compound	space group	case	functional	remark	result
stibnite Sb2S3	Pnma	In on Sb's site, on the 4c site with 5 S neighbours at a mean 2.70 Å, in the growth that favours it most, with chemical potentials relative to the elements of -1.19 eV for In and 0 eV for Sb	r2SCAN+rVV10 with HSE06 band edges	not checked against measurements	defect formation energy at the valence band maximum (q = 0) 0.61 eV; defect formation energy at the valence band maximum (q = -1) 2.15 eV; defect formation energy at the valence band maximum (q = -2) 3.52 eV; defect formation energy with EF halfway between the VBM and CBM 0.61 eV
reaction Sc(Me-amd)Cp2* → Sc(Me-amd)(Cp)* + (Cp)* on Al/Sc-terminated Al3Sc(111)	-	Me-amd: N,N'-dimethylacetamidinate	optB88-vdW//rev-vdW-DF2	the same calculation in rev-vdW-DF2 missed its lab check; no saddle, as the path falls straight to the products	Ea along the proposed path (from the adsorbed reactant) 0.11 eV; E_max(proposed path) − E(gas-phase reactant) -1.21 eV
Mg+Si co-substituted Al0.75Sc0.25N in the zinc blende structure (cation site fractions: Mg 8.33%, Si 8.33%)	-	cell and ions relaxed to zero stress, single Al28Sc12Si4Mg4N48 SQS cell	r2SCAN+rVV10	not checked against measurements	energy above the wurtzite phase 112.7 meV per formula unit
cubic Al3InP4	P-43m	Si incorporated on the P sublattice, ordered alloy, chemical potentials referenced to the elemental phases	r2SCAN with HSE06 band edges	not checked against measurements	defect formation energy with EF halfway between the VBM and CBM 2.33 eV; most stable charge state with the Fermi level at midgap -1 e
bare Re(0001) substrate	-	ordered monolayer of the carboxylic acid C11H5F17O2 (R-COOH → RCOO* + ½ H2, R = 1H,1H,2H,2H-perfluorodecyl), packing density 2.54 molecules/nm², 1 per supercell	optB88-vdW on rev-vdW-DF2 geometries	not checked against measurements; noisy by about 0.05 eV	WF of the uncoated surface 5.26 eV
Pt_S in free-standing monolayer 1T-SnS2	-	-	r2SCAN+rVV10 + spin-orbit coupling	one charge is never the lowest in HSE06 (negative U); such values missed their lab check	(2+/1+) charge transition level above the VBM 0.56 eV; (2+/1+) charge transition level below the CBM 1.40 eV; CTL (+2/+1) w.r.t. vacuum -6.55 eV; (1+/0) charge transition level above the VBM 0.10 eV; (1+/0) charge transition level below the CBM 1.85 eV; CTL (+1/0) w.r.t. vacuum -7.01 eV
amorphous HfO2 surface with F at an areal density of 6.7 atoms/nm²	-	C atom (bonded to H and 2 O) of intact adsorbed HCOOH, surface concentration Γ = 0.84 nm⁻²	r2SCAN+rVV10	one small patch, and a learned potential made the glass; the surface is metastable, as it has a lower form; at best metastable, as a reacted form is lower; a bond of the surface opens	bond distance R(C–H) 1.09 angstrom; shortest C–O bond length 1.25 angstrom; longest C–O bond length 1.27 angstrom; height relative to the topmost heavy atom of the surface before adsorption -0.7 angstrom
tetragonal CNTi2	I41/amd	O hopping between interstitial positions, O on the N site with that atom kicked out in the ground state, along the fastest diffusion direction, [001]	r2SCAN + harmonic transition-state theory	not checked against measurements; the lowest interstitial has a host atom off its site, which may take a high barrier to reach; in the undisturbed crystal it would dissolve less, bind to vacancies much more strongly and perhaps move faster; most of the impurity would be trapped at vacancies, so a measured diffusivity would be lower; reaching this path from the most stable site may cost more	log₁₀[D(100 °C)/(m² s⁻¹)] -31.6; log₁₀[D(400 °C)/(m² s⁻¹)] -20.8; log₁₀[D(800 °C)/(m² s⁻¹)] -15.8; Arrhenius activation energy Ea of diffusion at 400 °C 1.79 eV; log10 D0 (D0 in m²/s, T = 400 °C) -7.4